DFT results

Calculations on an interstitial Al atom (Al_i) in anatase TiO2 with DD-RSH-CAM yield a lower bound on the HR factor for hole capture at charge +2 of 12.2, a classical activation barrier to radiationless hole capture at a centre of charge +2 of 2.39 eV and an emission maximum assuming radiative hole capture by a center of charge +2 of 3.27 eV.

With r2SCAN with HSE06 band edges, we obtain for Si on V's site in AgMgVO4 (Pnma) (remark: further charges may be stable) a S (Huang–Rhys, lower bound) for e⁻ capture at q = 0 of 11.3.